Simulation summary

Within r2SCAN+rVV10 with HSE06 band edges, tetragonal SnO(001)/orthorhombic CaMnO3(010) is found to have a valence offset (film less substrate) of 1.56 eV and a conduction offset (film less substrate) of -0.11 eV.